| crystal | system | method | remark | result |
|---|---|---|---|---|
| glassy Ga2O3 | O atom (bonded to 3 Ga; 2.46 Å from the defect) at interstitial H (charge -1; as H on metal; nearest metals Ga at 1.6 Å, Ga at 2.5 Å, Ga at 2.6 Å, Ga at 2.8 Å and Ga at 3.7 Å) | HSE06 on r2SCAN geometries | such values missed their lab check; a learned potential made the glass; usually not the lowest form at this charge; includes a lasting rearrangement of the glass | nuclear quadrupole coupling constant C_Q of ¹⁷O 5.25 MHz |
| gaseous MoHCl3 | name: trichlorohydridomolybdenum | CCSD(T)//ωB97X-D3(BJ) | not checked against measurements | vertical ionization potential 9.01 eV; adiabatic ionisation potential (AIP) 8.88 eV; vertical electron affinity 1.74 eV; adiabatic EA 2.49 eV; vertical photodetachment energy of the anion 3.09 eV |
| W-on-Ga substitutional defect near the amorphous SiO2/amorphous InGaZnO4 heterointerface | 6.1 Å into the a-InGaZnO4 from interface 1 | TASK | one site in one model; shallow levels aren't counted; includes a wider rearrangement of the stack | stable charge state q at EF = EV (amorphous InGaZnO4) 3 e; equilibrium charge state at EF = EC in a-InGaZnO4 2 e |
| bare amorphous InGaZnO4 | Al atom (bonded to O and 2 C, and to O of the surface) of intact adsorbed AlMe2(OiPr), coverage 0.86 per nm² | r2SCAN ΔSCF on r2SCAN+rVV10 geometries | not checked against measurements; one small patch, and a learned potential made the glass | Al 2p3/2 binding energy shift vs. gaseous dimethylaluminum isopropoxide (reference Al bonded to O and 2 C) -0.87 eV; initial-state part of the Al 2p3/2 shift (relative to Al bonded to O and 2 C in gaseous AlMe2(OiPr)) 0.26 eV; final-state (screening) part of the Al 2p3/2 shift (relative to Al bonded to O and 2 C in gaseous AlMe2(OiPr)) -1.13 eV |
| 2×1-reconstructed silicon (001) surface passivated with hydrogen | reaction SiH3CH3(g) + H* → SiH2CH3* + H2(g) (exchange with a surface group; the two bonds swap partners) at a surface Ge atom next to Ge, cell area 2.36 nm² | rev-vdW-DF2//r2SCAN+rVV10 | not checked against measurements | adsorption energy prior to reaction (negative values indicate binding) -0.26 eV; ΔE_rxn (separated reactants → separated products) -0.39 eV; energy of the adsorbed products relative to the separated reactants, prior to desorption -0.43 eV; desorption energy of the gaseous byproduct 0.04 eV |
| gas-phase reaction Mo(cyclo[CH2CHCHCHCHCHCH])(CO)2 + SiH3NHSiH3 → MoH(cyclo[CH2CHCHCHCHCHCH])(N(SiH3)2)(CO)2 | second reactant: a molecular model of an imide bridge; surface modeled: silicon nitride | transition-state theory with Eckart tunneling on ωB97M-V//ωB97X-D3(BJ) | not checked against measurements | high-pressure-limit log₁₀(reaction efficiency per collision) at 100 °C -7.0; high-pressure-limit log₁₀(reaction efficiency per collision) at 200 °C -6.9; high-pressure-limit log₁₀(reaction efficiency per collision) at 300 °C -6.9; high-pressure-limit log₁₀(reaction efficiency per collision) at 400 °C -6.8 |
| gaseous Ir(OH)3 | name: trihydroxoiridium | ωB97M-V//ωB97X-D3(BJ) | - | proportion of Ir 5d character in the extra electron's orbital in the optimised anion structure 70 %; proportion of O 2p character in the extra electron's orbital in the optimised anion structure 28 %; rms radius of the added electron's orbital at the anion equilibrium geometry 1.4 Å |
| disordered RuO2 layer on Ru(0001), with 3.8 OH per nm² (a model of ruthenium's native oxide) | reaction [C2H3O2]* + MoCl5 → Cl* + [C2H3O2]MoCl4* at a full inhibitor layer of acetic acid (bound by AcOH + OH* → C2H3O2* + H2O; 3.8 per nm²), less one molecule per cell,, 1.57 nm² cell | rev-vdW-DF2//r2SCAN+rVV10 | not checked against measurements; its electronic state is in doubt; one patch of a glass that a learned potential made; other bonds change too; the reference layer relaxed to a lower form | reaction energy from the separated reactants to the adsorbed products -1.95 eV |
| vacuum-separated HfO2 (110) slab containing 7 cation planes and constructed from the cubic structure (space group Fm-3m) | clean slab with symmetry constraints | one-shot HSE06 on r2SCAN+rVV10 orbitals and geometries | not checked against measurements; keeps its phase only while its symmetry is held; the k-mesh can miss a band edge | ionisation energy (mean of both faces) 5.81 eV; Eea averaged over the two sides 1.23 eV; calculated bandgap (counting any surface states) 4.6 eV |
| the aqueous cleavage of the Sn-O bond of Sn(OH)3-OGa(OH)2(H2O) (a cluster model of an oxide of In, Ga, Zn or Sn, such as IGZO or ITO) by acid hydrolysis with H3O⁺ | 3 further explicit waters, etchant at 1 mol/L, hydrolysis | LC-ωPBE-D3(BJ)/SMD//B3LYP-D4 | this method missed its lab check; includes the metal's uptake of water; the metal may hold too few waters; forms with a further bridge, which can be much lower, were left out | G(reactant complex) − G(separated reactants) at 25 °C -61.1 kJ/mol; Gibbs energy of the transition state relative to the separated reactants (Sn-O breaks and H transfer, 25 °C) -20.2 kJ/mol; ΔG of the product complex vs. separated reactants (25 °C) -53.7 kJ/mol |
| the reaction SiH* → H* + Si* on Ru(0001) precovered with 11.8 F per nm² | 1.02 nm² cell | r2SCAN+rVV10//rev-vdW-DF2 | the same calculation in rev-vdW-DF2 missed its lab check on clean surfaces' barriers; only an estimate, as no saddle converged | transition-state energy relative to the separately adsorbed products 0.09 eV; transition-state energy relative to that on the clean surface, both referenced to the gas phase 2.04 eV |
| gas-phase dissociative electron attachment e⁻ + CoCp(CO)(N2) → CoCp(CO)⁻ + N2 | - | r2SCAN-D4//ωB97X-D3(BJ) | not checked against measurements; the double hybrid and the other functionals disagree; a ground state's spin is unsure | minimum energy thermochemically required for the reaction at 0 K -0.30 eV |